Simulation summary

Task: estimate the rev-vdW-DF2 result for the band of the torsion of OH bonded to Mo (mixed with the bend of OH bonded to two Al; antisymmetric Al-O stretch of OH bonded to two Al; one mode per cell) at the reacting site after the step O-MoF5* + H2O → O-MoF4(OH)* + HF (earlier: MoF6 binds at O-H and loses F as HF) on hydroxylated α-Al2O3(0001), with 15.3 bridging OH per nm² (1.4 nm² cell) (remark: not checked against measurements; the product may have lower forms; less sure, as it couples to atoms that were held).
Answer: infrared intensity (per cell, field normal to the surface) 2.1 km/mol

Task: estimate the r2SCAN+rVV10 result for the band of the bend of CH bonded to two C and Hf (mixed with the C-C stretch of CH bonded to two C and Hf; the 2nd highest in wavenumber of 5 such; 2 modes per cell) at the reacting site after the step O-Hf(C5H5)(NMe2)(OH)* + H2O → O-Hf(C5H5)(OH)2* + HNMe2 (earlier: HfCp(NMe2)3 binds at O-H and loses NMe2 as HNMe2, then H2O replaces the grafted group's NMe2 with OH, releasing HNMe2) on α-cristobalite SiO2(101) with a single-silanol density of 4.9 nm⁻² (1.6 nm² per periodic cell) (remark: not checked against measurements; the product may have lower forms).
Answer: infrared intensity (per cell, field normal to the surface) 3.4 km/mol

Task: estimate the r2SCAN+rVV10 result for the band of the antisymmetric Si-H stretch of SiH2 bonded to C and Si (one mode per cell) at the reacting site after the step Si2H6(g) → Si2H5* + H* (at the two atoms of one dimer (bare Si and bare C)) on pristine Si(001)(2×1) (2.4 nm² per periodic cell) (remark: not checked against measurements; the product may have lower forms).
Answer: infrared intensity (per cell, field normal to the surface) 1.1 km/mol

Q: What does DFT-PBEsol give for the band of the Mo-O stretch of O bonded to La and Mo (one mode per cell) at the reacting site after the step O-H* + MoO2Cl2 → O-MoO2Cl* + HCl on (0001)-oriented hexagonal La2O3 with a hydroxylated surface (OH coverage: 10.0 nm⁻²) (1.2 nm² per periodic cell) (remark: not checked against measurements; one of several forms of this termination; the product may have lower forms)?
A: The infrared intensity (per cell, field normal to the surface) is 16 km/mol.

Q: What does DFT-PBEsol give for the band of the antisymmetric N-H stretch of hydrogen-bonded NH2 bonded to Si (mixed with the antisymmetric N-H stretch of weakly hydrogen-bonded NH2 bonded to Si; one mode per cell) at the reacting site after the step Ru(dmbd)(CO)3 → Ru(dmbd)(CO)2* + CO (dmbd = 2,3-dimethylbutadiene) on β-Si3N4(0001) surface terminated with 6.0 NH2 and 6.0 NH per nm² (1.5 nm² per periodic cell) (remark: not checked against measurements; the product may have lower forms)?
A: The infrared intensity (per cell, field normal to the surface) is 57 km/mol.

Task: estimate the DFT-PBEsol result for the band of the umbrella of CH3 bonded to C (mixed with the scissor of CH2 bonded to C and two Ru; 2 modes per cell) at the reacting site after the step ZnEt2 → ZnEt* + Et* on (2×2)-O/Ru(0001), 0.25 ML in hcp hollow sites (1.0 nm² per periodic cell) (remark: not checked against measurements; the product may have lower forms).
Answer: infrared intensity (per cell, field normal to the surface) 2.4 km/mol

Task: estimate the DFT-PBEsol result for the band of the C-C stretch of CH2 bonded to C and Si (mixed with the rock of CH3 bonded to C; wag of CH2 bonded to C and Si; the higher in wavenumber of 2 such; one mode per cell) at the reacting site after the step O-H* + Si(nPr)Cl3 → O-Si(nPr)Cl2* + HCl on hydroxylated monoclinic HfO2(-111), with 2.3 terminal OH and 2.3 bridging OH per nm² (1.3 nm² cell) (remark: not checked against measurements; the product may have lower forms; rough, from few k-points).
Answer: infrared intensity (per cell, summed over both in-plane directions) 19 km/mol

Task: estimate the rev-vdW-DF2 result for the band of the antisymmetric C-H stretch of CH3 bonded to N (the higher in wavenumber of 2 such; 3 modes per cell) at the reacting site after the step Ge-H* + Hf(NMe2)4 → Ge-Hf(NMe2)3* + HNMe2 on H-passivated Ge(111) surface with one H bonded to each top-layer Ge (1.2 nm² per periodic cell) (remark: not checked against measurements; the product may have lower forms).
Answer: infrared intensity (per cell, field normal to the surface) 1.1 km/mol